Computed values

Pt(100)/ML α-In2Se3 (tetrahedral In down) junction; r²SCAN+rVV10 (remark: the sheet didn't stay whole); unrelaxed work of separation 2.95 J/m²; spacing 2.04 Å; work function of the contact 5.80 eV; change of vacuum level on adding the sheet -0.515 eV
CrN(100)/CuInTe2(103) interface; r²SCAN+rVV10 with HSE06 band edges; valence offset (film less substrate) -0.719 eV; conduction offset (film less substrate) 0.0683 eV
TiO2(110) (P4_2/mnm)/PdS(110) interface; r²SCAN+rVV10 with HSE06 band edges; valence offset (film less substrate) -2.20 eV; conduction offset (film less substrate) 0.294 eV
BiOI(001)/Ge(100) interface; r²SCAN+rVV10 with HSE06 band edges; valence offset (film less substrate) -2.72 eV; conduction offset (film less substrate) -1.38 eV
Tb on ZnS(001); r²SCAN with HSE06 band edges (remark: this method failed a lab check: a barrier's change between two contacts on one III–V crystal; this method failed a lab check: a barrier's change between two nitrides or other such compounds on Si or Ge; 4f levels left out); electron barrier 1.40 eV; hole barrier 1.96 eV
chalcopyrite Ga0.5Al0.5As (1 1 0); r²SCAN+rVV10; surface energy 0.92 J/m2
c-BN(110)/CaGa2As2(10-14) interface; r²SCAN+rVV10 with HSE06 band edges; valence offset (film less substrate) -4.36 eV; conduction offset (film less substrate) 1.03 eV
P6/mmm LaZn5(0001) on R-3 CaSnO3(0001); r²SCAN+rVV10; shortest distance across 2.30 Å; interface dipole 3.83 eV
β-(Al0.25Ga0.75)2O3/β-(Al0.75In0.25)2O3 interface, coherently strained to (−201)-oriented β-Ga2O3; a dielectric-dependent hybrid+SOC; electron barrier from the first layer into the second 0.632 eV; calculated first layer's gap 5.41 eV; calculated second layer's gap 6.11 eV
MnTe(10-10)/BaH2(001) interface; r²SCAN+rVV10 with HSE06 band edges; valence offset (film less substrate) 1.47 eV; conduction offset (film less substrate) -1.35 eV
Sc3TaN4 [P6_3/mmc]; DFT-r2SCAN; bulk modulus 252 GPa
BaO(100) grown on BaMoO4(001); r²SCAN+rVV10; work of separation 0.691 J/m²; shortest distance across 2.70 Å; interface dipole -1.40 eV
P2/c InNbO4(010) on R-3c IrF3(01-12); r²SCAN+rVV10 with HSE06 band edges; valence offset (film less substrate) -1.30 eV; conduction offset (film less substrate) 0.337 eV
Pmmn Cu3Ge(001) on P-3m1 Pr2O2S(01-11); r²SCAN+rVV10 with HSE06 band edges (remark: this method failed a lab check: a barrier's change between two metals on one substrate; 4f levels left out); electron barrier 1.73 eV; hole barrier 2.15 eV
Fd-3m La2Zr2O7(110) on C2/m SrBi2O4(100); r²SCAN+rVV10 with HSE06 band edges; valence offset (film less substrate) -0.596 eV; conduction offset (film less substrate) 1.42 eV
AlNbO4(001) grown on tetragonal ZrO2(101); r²SCAN+rVV10; work of separation 1.75 J/m²; shortest distance across 2.02 Å; interface dipole 0.345 eV